Calculated properties

Formula	Space group	Case	Functional	Remark	Result
4H-carborundum	-	interstitial iron atom, 4H phase, 1 × 10^20 cm^-3 of defects with charge +2, ignoring scattering by free carriers, mean over crystal directions	r2SCAN + T-matrix and Boltzmann transport	this method missed its lab check on dopants that give free carriers; the defect's scattering is probably a little low	κ_ph at 300 K for a 20 nm phonon-boundary scattering length 24.0 W/(m·K); κ_ph at 300 K for a 100 nm phonon-boundary scattering length 51.8 W/(m·K); κ_ph at 300 K for a 1000 nm phonon-boundary scattering length 104 W/(m·K)
wurtzite aluminium nitride	P6_3mc	manganese at the aluminum position, defects with charge -1 and 5 unpaired electrons, no phonon scattering by free carriers, mean over crystal directions	r2SCAN + T-matrix and Boltzmann transport	this method missed its lab check on dopants that give free carriers; the defect's scattering is probably a little low; leaves out scattering by the defect's spin or reorientation	κ_L at 300 K with 1 × 10¹⁷ defects/cm³ 344 W/(m·K); phonon thermal conductivity at 300 K and a defect density of 1 × 10¹⁸ cm⁻³ 337 W/(m·K); lattice thermal conductivity (LTC) with 1 × 10^19 defects/cm^3 at T = 300 K 291 W/(m·K); lattice contribution to the thermal conductivity at 300 K with 1 × 10²⁰ defects per cm³ 171 W/(m·K); k_L (300 K, defect conc. 1e21 cm⁻³) 66.8 W/(m·K)
ZnInGaO4	R3m	Ca on Ga's site, ordered model, charge -1, no free-carrier scattering, 1e20 defects/cm³, averaged over directions	HSE06 (partly with r2SCAN force constants) + T-matrix and Boltzmann transport	the same calculation in r2SCAN missed its lab check on dopants that give free carriers; the defect's scattering is probably a little low; the real, disordered material conducts heat much less well	κ_ph at 300 K for a 20 nm phonon-boundary scattering length 5.42 W/(m·K); κ_ph at 300 K for a 100 nm phonon-boundary scattering length 9.51 W/(m·K); κ_ph at 300 K for a 1000 nm phonon-boundary scattering length 16.0 W/(m·K)
C	Fd-3m	Cr on C's site, neutral, 2 unpaired electrons, 1e20 defects/cm³	HSE06 (partly with r2SCAN force constants) + T-matrix and Boltzmann transport	the same calculation in r2SCAN missed its lab check; leaves out scattering by the defect's spin or reorientation; from a small supercell, whose images affect the defect strongly	lattice thermal conductivity at 300 K with defect scattering from the mass difference only 778 W/(m·K); LTC at 300 K with the defect modelled solely by changes in interatomic force constants 824 W/(m·K)